Calculated properties

At the PBEsol level, the (111) surface of Fr2WBr6 (Fm-3m) (18.5 Å film) shows an electronic DOS in a window of about ±0.2 eV centered on the Fermi energy of 1.333 states/eV per atom.
According to HSE06, InAgAu2 (I-4m2, #119) has an electronic DOS in a window of about ±0.2 eV centered on the Fermi energy of 0.255 states/eV per atom and an average band velocity magnitude at EF of 12.57 10⁵ m/s.
At the PBEsol level, Mo5Ta4(110) (I4/mmm, #139) (20.3 Å thick layer) shows an electronic DOS in a window of about ±0.2 eV centered on the Fermi energy of 0.680 states/eV per atom.
At the r²SCAN+rVV10 level, Y2NBi (P4/nmm, #129) shows an electronic DOS in a window of about ±0.2 eV centered on the Fermi energy of 0.074 states/eV per atom.
At the rev-vdW-DF2 level, a thin film exposing the (110) face of Al5RhRu4 (t_film ≈ 9 Å, surface ∥ parent {310}_cubic) shows an electronic DOS in a window of about ±0.2 eV centered on the Fermi energy of 0.859 states/eV per atom.
According to r2SCAN, AlCuCa(100) (Pnma, #62) (7.0 Å thick layer) (remark: doubtful) has an electronic DOS in a window of about ±0.2 eV centered on the Fermi energy of 0.407 states/eV per atom.
According to PBEsol, BiAu4Pd4 (I4/mmm, #139) has an electronic DOS in a window of about ±0.2 eV centered on the Fermi energy of 0.365 states/eV per atom, a Voigt–Reuss–Hill shear modulus of 34.02 GPa, a Young's modulus (Voigt–Reuss–Hill average) of 95.55 GPa, an elastic tensor component C11 of 230.3 GPa, an elastic tensor component C12 of 116.0 GPa and an elastic tensor component C13 of 152.6 GPa.
According to PBEsol, the (100) surface of CoVS3 (P21/m) (11.6 Å film) (remark: doubtful: the average over energy may be far from the value at the Fermi level itself, and can even change the other way) has an electronic DOS in a window of about ±0.2 eV centered on the Fermi energy of 0.660 states/eV per atom.